formula & symmetry & system & functional & remark & WF [eV] & experiment \\
\hline
Al1 Cl2 Fe1 O2 & Pmm2 & free-standing 2D crystal, 2 layers thick & rev-vdW-DF2 & not the ground state; doubtful & 6.56 & - \\
Cu3 Sn1 & P6₃/mmc & (0001) surface, thickness t = 4.2 Å & r²SCAN & doubtful: the k-mesh, or the interpolation on it, may be too coarse & 4.48 & - \\
D022 TiAl3 & I4/mmm & (100) surface, 9.5 Å film & DFT-LDA & - & 4.22 & - \\
HfTiGe2Si2 & F222 & (110) surface, 6.5 Å film & GGA-PBE & - & 4.57 & - \\
Mo1 Re1 S8 W2 & Pm & free-standing 2D crystal, 1 ML & GGA-PBEsol & - & 4.06 & - \\
Ru2 Si1 & Pnma & (001) surface, thickness t = 7.4 Å & GGA-PBEsol & - & 4.73 & - \\
Co3 Cu2 & Immm & (001) surface, thickness t = 12.6 Å & GGA-PBE & - & 4.44 & - \\
Ag1 Mg1 Y1 & P-62m & (10-10) surface, thickness t = 13.1 Å & GGA-PBEsol & - & 3.27 & - \\
FeCo2 & P-3m1 & (0001) surface, 18.5 Å film & rSCAN & - & 5.16 & - \\
Se4 Ti3 & P6₃/m & (0001) surface, thickness t = 7.1 Å & GGA-PBE & - & 4.61 & - \\
HfZrN2 & P4/mmm & (110) surface, 11.3 Å film & GGA-PBEsol & - & 2.37 & - \\
S2 Ti1 & P-3m1 & free-standing 2D crystal, 3 layers thick & PBE+D3(BJ) & - & 5.83 & - \\
Nb1 Te4 W1 & Cm & free-standing 2D crystal, 2 layers thick & DFT-LDA & - & 5.21 & - \\
ordered Mg₀.₂₅Cd₀.₂₅Zn₀.₅O & Amm2 & (010) surface, thickness t = 4.0 Å & GGA-PBE & - & 5.63 & - \\
Au2 Cu1 Sn3 & R-3c & (11-20) surface, thickness t = 11.1 Å & GGA-PBEsol & - & 4.39 & - \\
Fe3 Mn1 & P-6m2 & (11-20) surface, thickness t = 4.9 Å & GGA-PBEsol & doubtful: the cells may differ in a second way, such as a distortion that only some of them made, so their differences needn't come from the stated change & 4.61 & - \\
Bi1 Sb1 Sn1 Te4 & - & neutral vacancy on the Sb sublattice in a sheet, supercell size: 28 atoms & GGA-PBE & doubtful & 5.37 & - \\
monoclinic NbTe₂ & C2/m & (010) surface, thickness t = 3.6 Å & rev-vdW-DF2 & - & 5.01 & - \\
Al & - & (111) surface, thickness t = 20.9 Å & MS2 & - & 3.99 & work function = 4.3 eV (single crystal, (111) face) \\
Au5 Cu1 Sn6 & P-3m1 & (10-10) surface, thickness t = 7.5 Å & r²SCAN & - & 4.34 & - \\
AuGa2 & Fm-3m & (110) surface, 4.4 Å film & GGA-PBE & - & 4.32 & - \\
Cu1 Te1 & - & P substituting for Te in a sheet, 25% P-doped & rev-vdW-DF2 & doubtful & 4.85 & - \\
F6 K2 Rh1 & - & (10-10)-oriented film, approx. thickness 10 Å, Rb instead of the outermost K & GGA-PBEsol & - & 4.86 & - \\
Ge1 Mo1 Si1 & Cmcm & (001) surface, thickness t = 11.6 Å & r²SCAN & - & 4.22 & - \\